Simulation summary

According to DFT (PBE), Hf2WC3 in I4/mmm has a computed band gap of 0.00 eV.

According to DFT (PBEsol), GeSi₁₁ in P3m1 has a Hill-averaged shear modulus G_H of 60.82 GPa, an isotropic Young's modulus in the Voigt–Reuss–Hill (VRH) scheme of 149.4 GPa, a second-order elastic constant C11 of 180.3 GPa, a second-order elastic constant C12 of 52.13 GPa and a second-order elastic constant C13 of 42.94 GPa.

At the DFT (PBE) level, LiGaS₂ in R3̄m (remark: without LO-TO splitting) shows a highest optical phonon frequency at Γ of 364 cm-1.

According to DFT (PBE), LaCo₆Ni₆B₆ in R3̄m has a length of lattice vector a of 9.487 Å and a unit-cell parameter c of 7.407 Å.